Calculated properties

Formula & Symmetry & Case & Method & Remark & Result \\
\hline
Ti4WAl2C3 (titanium tungsten aluminum carbide) & #160 & - & TM & - & D(E) averaged from about 0.4 eV below to about 0.4 eV above EF 0.344 states/eV per atom \\
SrMgGaGe2 (strontium magnesium gallium germanide) & #119 & Mg(Ga)⁰ defect, 25 atoms/cell & GGA-PBEsol & - & D(E) averaged from about 0.4 eV below to about 0.4 eV above EF 0.360 states/eV per atom \\
nickel disilicide & #225 & Sc(Ni) defect, 1 of 8 replaced & HSEsol & - & D(E) averaged from about 0.4 eV below to about 0.4 eV above EF 0.242 states/eV per atom \\
Fe-Ni-Pt compound Fe3Ni3Pt & #107 & - & r²SCAN & - & D(E) averaged from about 0.4 eV below to about 0.4 eV above EF 0.789 states/eV per atom; spin polarization near EF -64.47 %; largest atomic spin magnetic moment 3.154 μB \\
α-iron disilicide & - & Cu(Fe) defect, 1 of 8 replaced & PBEsol+SOC & - & D(E) averaged from about 0.4 eV below to about 0.4 eV above EF 0.399 states/eV per atom; total spin moment per cell 1.462 μB; largest atomic spin magnetic moment 0.296 μB; max. abs. orbital moment on a single atom 0.003 μB \\
Sc-V-Al compound ScV4Al8 & #139 & Zn(Al) defect (10-fold site), 1 of 16 replaced & TM & - & D(E) averaged from about 0.4 eV below to about 0.4 eV above EF 0.721 states/eV per atom \\
W-Ru-Co compound WRuCo2 & #123 & - & r²SCAN+rVV10 & - & D(E) averaged from about 0.4 eV below to about 0.4 eV above EF 0.743 states/eV per atom \\
La-Y-Sn compound La3Y2Sn3 & #193 & In(Sn) defect, 1 of 12 replaced & HSE & - & D(E) averaged from about 0.4 eV below to about 0.4 eV above EF 0.691 states/eV per atom \\
Fe-Ir compound Fe3Ir & #123 & Pt(Ir) defect, 1 of 8 replaced & r²SCAN+rVV10 & - & D(E) averaged from about 0.4 eV below to about 0.4 eV above EF 0.443 states/eV per atom; spin polarization near EF -35.01 %; total spin moment per cell 76.46 μB; largest atomic spin magnetic moment 3.102 μB \\
Ca2TiPd3Sb4 (calcium titanium palladium antimonide) & #21 & P(Sb) defect (site 1 of 3), 1 of 12 replaced & MS-B86bl & - & D(E) averaged from about 0.4 eV below to about 0.4 eV above EF 0.413 states/eV per atom; spin polarization near EF 16.09 % \\
orthorhombic copper germanium selenide & #44 & Co(Cu) defect, dopant: Co, 25% & LDA & - & D(E) averaged from about 0.4 eV below to about 0.4 eV above EF 0.410 states/eV per atom; spin polarization near EF -45.51 %; total spin moment per cell 2.098 μB; largest atomic spin magnetic moment 1.688 μB \\
L21 TiCo2Al & - & Ta(Co) defect, dopant: Ta, 25% & MVS & - & D(E) averaged from about 0.4 eV below to about 0.4 eV above EF 0.739 states/eV per atom; spin polarization near EF 0.00 %; total spin moment per cell 2.344 μB; largest atomic spin magnetic moment 1.457 μB \\
copper(II) aluminate & #141 & Cd(Cu) defect, 1 of 4 replaced & SCAN+rVV10 & - & D(E) averaged from about 0.4 eV below to about 0.4 eV above EF 0.199 states/eV per atom; spin polarization near EF -96.49 %; total spin moment per cell 3 μB; largest atomic spin magnetic moment 0.766 μB \\
Sc-Ru-In compound Sc2Ru3In & #65 & - & v2-sregTM & - & D(E) averaged from about 0.4 eV below to about 0.4 eV above EF 0.937 states/eV per atom \\
Sc4AsSe3 & #139 & Si(As) defect, 1 of 4 replaced & r²SCAN & - & D(E) averaged from about 0.4 eV below to about 0.4 eV above EF 0.473 states/eV per atom \\
Hf-Au-Cu compound HfAuCu4 & #216 & Sc(Hf) defect, 1 of 4 replaced & r²SCAN & - & D(E) averaged from about 0.4 eV below to about 0.4 eV above EF 0.430 states/eV per atom \\
ordered InSn0.5Ge0.5Te2 & #10 & Ge(In)⁰ defect (site 2 of 2), 32 atoms/cell & HISS & - & D(E) averaged from about 0.4 eV below to about 0.4 eV above EF 0.307 states/eV per atom \\
Hf4C2AsTe & #187 & Ti(Hf) defect (site 1 of 2), 1 of 16 replaced & r²SCAN & - & D(E) averaged from about 0.4 eV below to about 0.4 eV above EF 0.309 states/eV per atom \\
Cu2GeS2Se & #44 & - & TM & - & D(E) averaged from about 0.4 eV below to about 0.4 eV above EF 0.095 states/eV per atom \\
C15 TaV2 & Fd-3m & In substituting for V, 1 in 16 & r²SCAN+SOC & - & D(E) averaged from about 0.4 eV below to about 0.4 eV above EF 0.915 states/eV per atom \\
V2MoB4 (vanadium molybdenum boride) & #71 & - & GGA-PBEsol & doubtful: it relaxed to a cell whose proportions differ from the given one's by over 8% & D(E) averaged from about 0.4 eV below to about 0.4 eV above EF 0.406 states/eV per atom \\
HfNbTi3C5 (hafnium niobium titanium carbide) & #160 & H(i)⁰ defect, 40 atoms/cell & GGA-PBEsol & - & D(E) averaged from about 0.4 eV below to about 0.4 eV above EF 0.232 states/eV per atom \\
ordered Ba0.5Ca0.5IrN & #115 & Ir(i)⁰ defect, 24 atoms/cell & r²SCAN+D3(BJ)-ATM+SOC & - & D(E) averaged from about 0.4 eV below to about 0.4 eV above EF 0.330 states/eV per atom \\
Hf2Ta2CN3 & P-3m1 & Mo substituting for Ta, 1 in 8 & LDA & - & D(E) averaged from about 0.4 eV below to about 0.4 eV above EF 0.309 states/eV per atom \\
Nb-W compound NbW2 & #227 & Na(Nb) defect, 1 of 8 replaced & WC & - & D(E) averaged from about 0.4 eV below to about 0.4 eV above EF 0.728 states/eV per atom \\
Pt2PdCu3 & P4/mmm & neutral Pd-on-Cu antisite (next to 4 Cu and 8 Pt), 54-atom cell & GAM & - & D(E) averaged from about 0.4 eV below to about 0.4 eV above EF 0.919 states/eV per atom \\
Sr2TiCrO6 (strontium titanium chromium oxide) & #225 & - & r²SCAN & - & D(E) averaged from about 0.4 eV below to about 0.4 eV above EF 0.295 states/eV per atom; spin polarization near EF 99.79 %; largest atomic spin magnetic moment 1.816 μB \\
Hf-Zn-Ga compound Hf2Zn3Ga & #25 & - & HSE12s & - & D(E) averaged from about 0.4 eV below to about 0.4 eV above EF 0.352 states/eV per atom \\
WMo3Ru12 & P-6m2 & neutral Mo-on-Ru antisite (next to 3 Mo, 8 Ru and 1 W), 48-atom cell & HSE & - & D(E) averaged from about 0.4 eV below to about 0.4 eV above EF 0.775 states/eV per atom \\
Ti4Co7Ge6 (titanium cobalt germanide) & #229 & - & r²SCAN & doubtful: the average over energy may be far from the value at the Fermi level itself, and can even change the other way & D(E) averaged from about 0.4 eV below to about 0.4 eV above EF 0.744 states/eV per atom \\
Pt-In compound Pt2In3 & #164 & Fe(In) defect (6-fold site), dopant: Fe, 11.1% & HSE12 & - & D(E) averaged from about 0.4 eV below to about 0.4 eV above EF 0.235 states/eV per atom; spin polarization near EF -16.52 %; total spin moment per cell 3.669 μB; largest atomic spin magnetic moment 3.615 μB \\
Pt-Cu-Al compound Pt2CuAl & #47 & - & GGA-PBEsol & - & D(E) averaged from about 0.4 eV below to about 0.4 eV above EF 0.252 states/eV per atom \\